{"formula": "perovskite polymorph of SrTiO3", "case": "(110) film at -2% biaxial strain, space group Imm2, pseudocubic axes a ≤ b", "xc": "r2SCAN+rVV10", "remark": "not checked against measurements; functionals disagree on whether it's polar; omits the quantum motion that keeps real SrTiO3 non-polar", "average a-axis polar displacement of titanium atoms [angstrom]": 0.016, "average Ti polar off-centering along b [angstrom]": 0.016, "average polar displacement of Ti along c [angstrom]": 0.000}
{"formula": "perovskite SrTiO3 with 3 Ba for Sr in 4 formula units", "case": "lowest arrangement found, (111) film at +2% biaxial strain, space group Pm, pseudocubic axes a ≤ b ≤ c", "xc": "PBEsol", "remark": "not checked against measurements; for one orientation of the dopants; omits the quantum motion that keeps real SrTiO3 non-polar; includes local shifts around the defects", "average a-axis polar displacement of titanium atoms [angstrom]": 0.123, "average Ti polar off-centering along b [angstrom]": 0.123, "average polar displacement of Ti along c [angstrom]": 0.123}